DFT results

When Nb14 Pt1 Ta1 in Cmmm, #65 is calculated with DFT-r2SCAN, the energy of formation is -0.1 eV/atom.
We ran r2SCAN shifted to the HSE06 gap on Li2LaNpO2Se2 in P4mm and found that its refractive index at long wavelengths is 2.28, its electronic permittivity is 5.22, its refractive index at 589 nm is 2.42, its birefringence at long wavelengths is 0.035, its birefringence at 589 nm is 0.002 and its onset of direct absorption at 1 per μm is 2.51 eV.
We ran DFT-r2SCAN on Mo3 N1 Pt1 in Pm-3m, #221 and found that its computed band gap is 0.0 eV.
We ran r2SCAN shifted to the HSE06 gap on Cs1 I1 O6 Pt1 in P312, #149 and found that its refractive index at 589 nm (across c) is 2.07 and its refractive index at 589 nm (along c) is 1.85.
We ran DFT-r2SCAN on Ba3 In2 Ir1 in C2/c, #15 and found that its states at the Fermi level is 0.73 per eV per atom.
When Br1 Cl4 Pb2 Tl1 in C2/m, #12 is calculated with r2SCAN+rVV10, the computed least direct gap with spin-orbit coupling is 2.63 eV.
When PaMnH6 in R-3m is calculated with DFT-r2SCAN, the bulk over shear modulus is 1.81, the longitudinal sound speed is 5.06 km/s, the transverse sound speed is 2.85 km/s, the mean sound speed is 3.18 km/s, the Debye temperature is 494 K and the minimum lattice thermal conductivity is 1.6 W/(m K).
We ran DFT-r2SCAN on BaSr3Au4 in Im-3m and found that its wavelength (dip in reflectance) is 460 nm and its reflectance (dip in reflectance) is 15 %.
When Au2 Sb1 Se1 in R-3m, #166 is calculated with DFT-r2SCAN, the interband ε2 (3 eV) is 12 and the interband ε2 (5 eV) is 4.9.
We ran r2SCAN+rVV10 on Br8 Hg1 Rb6 in R-3, #148 and found that its electrons per atom (filled shells, Rb 4p) is 6.0, its band centre from the valence band top (filled shells, Rb 4p) is -9.07 eV, its electrons per atom (filled shells, Hg 5d) is 10, its band centre from the valence band top (filled shells, Hg 5d) is -5.13 eV, its electrons per atom (filled shells, Br 4p) is 5.7 and its band centre from the valence band top (filled shells, Br 4p) is -0.72 eV.
We ran DFT-r2SCAN on Ge1 La2 S5 in P2_1/c, #14 and found that its hole mass (at 19° from [10−1]) is 0.58 m_e, its hole mass (along b) is 1.4 m_e and its hole mass (at 17° from [101]) is 4.8 m_e.
When C10H6CrO5 in P-1, #2 is calculated with r2SCAN+rVV10, the gap slope with pressure is 3.5 meV/GPa, the computed gap slope with log volume is -0.04 eV, the computed least direct gap slope with log volume is 0.11 eV and the hydrostatic bulk modulus is 12.6 GPa.
When Ca3(PO4)2 in R-3m is calculated with DFT-r2SCAN, the bulk over shear modulus is 2.30, the longitudinal sound speed is 7.17 km/s, the transverse sound speed is 3.76 km/s, the mean sound speed is 4.21 km/s, the Debye temperature is 557 K and the minimum lattice thermal conductivity is 1.6 W/(m K).
We ran DFT-HSE06 on Cd4 Mn1 Se1 Te4 in I-4, #82 and found that its computed least direct gap is 1.85 eV and its computed band gap with spin-orbit coupling is 1.66 eV.
When NiCo3Cr8S16 in R3m is calculated with DFT-r2SCAN, the largest spin moment within a sphere is 2.71 μB.
When Na2 O3 Ru1 in C2/m, #12 is calculated with DFT-r2SCAN, the energy of formation is -1.5 eV/atom.
We ran r2SCAN+rVV10 on β-antimony tritelluride in C2/m, #12 and found that its elastic constant (C11) is 76.6 GPa, its elastic constant (C12) is 47.2 GPa, its elastic constant (C13) is -1.0 GPa, its elastic constant (C22) is 81.6 GPa, its elastic constant (C23) is 5.9 GPa and its elastic constant (C33) is 146 GPa.
When Ti2CrGe2 in P4/mbm is calculated with DFT-r2SCAN, the shear modulus is 89.6 GPa, the Young's modulus is 215 GPa, the Poisson ratio is 0.20, the density is 6.26 g/cm³, the hydrostatic bulk modulus is 120 GPa and the universal anisotropy index is 0.29.
When YbCmS3 in Cmcm, #63 is calculated with DFT-r2SCAN (remark: Two compounds that might be among its lowest competing phases, Yb11Cm4S22 (structure by analogy, space group C2/m, with 37 atoms in its primitive cell) and Yb3CmS6 (structure by analogy, space group P2_1/m, with 20 atoms in its primitive cell), went uncalculated, so the energy above the hull may be too low), the energy above hull is 28 meV/atom.
When Au3 Ga1 Mg4 in P4/mmm, #123 is calculated with DFT-r2SCAN, the energy of formation is -0.5 eV/atom.
When Ir2HfSn in P63/mmc is calculated with DFT-r2SCAN, the electrons per atom (filled shells, Sn 5p) is 2.7 and the band centre from the Fermi level (filled shells, Sn 5p) is -4.26 eV.
We ran r2SCAN+rVV10 on As1 Ca2 Mg1 Sb1 in Cmc2_1, #36 and found that its bulk modulus is 44 GPa.
When Na2Cu(SO4)2·6H2O in P21/c is calculated with DFT-r2SCAN, the site moments (Cu) is 0.75 μB.
When CaPdTe in P63mc is calculated with DFT-r2SCAN, the interband ε2 (0.5 eV) is 3.5, the interband ε2 (0.75 eV) is 2.8, the interband ε2 (1 eV) is 2.6, the interband ε2 (1.25 eV) is 2.8, the interband ε2 (1.5 eV) is 3.7 and the interband ε2 (2 eV) is 7.8.
When Bi4 Sn1 Sr2 in I4/mmm, #139 is calculated with r2SCAN+rVV10, the mean Bader charge (Sr) is 1.36 e, the mean Bader charge (Sn) is -0.36 e and the mean Bader charge (Bi) is -0.59 e.
We ran DFT-r2SCAN on F9 Na2 Pb1 Rb3 in P-3m1, #164 and found that its electron mass (in the ab plane) is 1.4 m_e and its electron mass (along c) is 2.3 m_e.
When Ga3 Ge4 Sr2 Zn1 in P-4m2, #115 is calculated with DFT-r2SCAN, the reflectance (450 nm) is 60 %, the reflectance (550 nm) is 56 %, the reflectance (633 nm) is 56 % and the reflectance (650 nm) is 55 %.
We ran r2SCAN+U shifted to the HSE06 gap on F8 Mn1 Na2 Tl1 in C2/m, #12 and found that its refractive index at long wavelengths is 1.50, its electronic permittivity is 2.26, its refractive index at 589 nm is 1.52, its birefringence at long wavelengths is 0.121, its birefringence at 589 nm is 0.129 and its Abbe number is 46.
When Ag1 Au2 Y5 in I4/mcm, #140 is calculated with DFT-r2SCAN, the magnetisation is 0.042 T and the spin polarisation at Fermi level is 4 %.
We ran DFT-r2SCAN on Mn1 Ta1 Ti1 in Imma, #74 and found that its width of hyperbolic range is 0.00 eV and its mean interband ε2 from 800 to 2500 nm is 42.
We ran r2SCAN+rVV10 on C12H22CdCl2N4S2 in P-1, #2 and found that its mean Bader basin volume (N) is 14.1 Å³, its mean Bader basin volume (H) is 6.1 Å³, its mean Bader basin volume (Cd) is 15.9 Å³, its mean Bader basin volume (C) is 8.3 Å³, its mean Bader basin volume (S) is 30.0 Å³ and its mean Bader basin volume (Cl) is 33.0 Å³.
We ran DFT-r2SCAN on H4 Lu1 Ni1 in Cmcm, #63 and found that its plasma frequency is 4.09 eV, its rms Fermi velocity is 6.18 ×10⁵ m/s, its resistivity times mean free path is 18.6 ×10⁻¹⁶ Ω m², its lowest plasma frequency is 3.11 eV, its highest plasma frequency is 4.92 eV and its resistivity times mean free path along best axis is 14.0 ×10⁻¹⁶ Ω m².